DFT results

Formula & Space group & System & Functional & Remark & Result \\
\hline
In₄Te₂SeS & P3m1 & Sb(S) defect, 1 out of 4 & vdW-DF-C09 & doubtful & net spin moment of the cell 0.284 μB; largest spin moment on one atom 0.056 μB \\
Si₁₃C₃ & Pm & - & PBE & - & density of states within about 0.4 eV of the Fermi level 0.111 states/eV per atom \\